Computed values

HSE06 ΔSCF on r2SCAN geometries gives an O atom (neighbours Zn at 1.94 Å (which has 4 O), In at 2.05 Å (4 O), In at 2.14 Å (5 O); 2.69 Å from the defect) at an O vacancy holding one H (charge +1; as H on metal; the missing O was bonded to 3 In; nearest metals In at 2.0 Å, In at 2.2 Å, In at 2.3 Å, Ga at 3.2 Å and Zn at 3.6 Å) in low-density a-InGaZnO₄ model with ρ = 4.75 g·cm⁻³ (remark: not checked against measurements; a learned potential made the glass; without the cell's charged background, about 0.2 eV higher per unit of positive charge) a ΔEB(O 1s) with respect to the pristine-film O average of -0.06 eV.